DFT results

Within HSE06 hybrid DFT, neutral antisite S on the Te sublattice in a sheet of Bi2STeI2 (36-atom simulation cell) (remark: doubtful) is found to have an E_vac − E_CBM of 4.61 eV.
Within r²SCAN+D3(BJ), the (001) surface of RhNbO4 (P2/c) (7.7 Å film) is found to have an E_vac − E_CBM of 5.63 eV.
the ZnHgTe2 (100) surface (#33) (7.7-Å-thick slab) was studied in HISS, where its E_vac − E_CBM equals 3.67 eV.
Within HSE06 hybrid DFT, the BiSrBS4 (001) surface (#12) (14.6-Å-thick slab) is found to have an E_vac − E_CBM of 3.69 eV.
the HgCdMgTe3 (010) surface (#8) (6.9-Å-thick slab) was studied in DFT (PBEsol), where its E_vac − E_CBM equals 3.74 eV.
A (100) film of Tl2HSBr (about 12 Å thick (on the ordered crystal's own axes), with K for the outermost Tl) was studied in HSE06 hybrid DFT, where its E_vac − E_CBM equals 2.34 eV.
the In2TeMoO8 (010) surface (#65) (6.9-Å-thick slab) was studied in DFT (PBEsol), where its E_vac − E_CBM equals 4.83 eV.
The (100) surface of LiEuO2 (Pnma) (11.3 Å film) was studied in r2SCAN meta-GGA, where its E_vac − E_CBM equals 4.36 eV.
Within HSE06 hybrid DFT, the (001) surface of TlTaSe3 (Pnma) (7.4 Å film) is found to have an E_vac − E_CBM of 4.51 eV.
Within DFT-LDA, the Ca2Ge3O8 (110) surface (#12) (5.1-Å-thick slab) is found to have an E_vac − E_CBM of 4.08 eV.
the SnCdRb2Te4 (100) surface (#121) (13.1-Å-thick slab) was studied in DFT (PBEsol), where its E_vac − E_CBM equals 4.21 eV.
Within HSE06 hybrid DFT, the LiO2 (001) surface (#61) (3.7-Å-thick slab) is found to have an E_vac − E_CBM of 4.91 eV.